Simulation summary

- N₂H₄* → NH₂NH* + H* on Ir(111) precovered with 7.8 F/nm², in-plane cell area 1.03 nm²: rev-vdW-DF2 (remark: not checked against measurements) reaction energy (each species adsorbed separately) 0.67 eV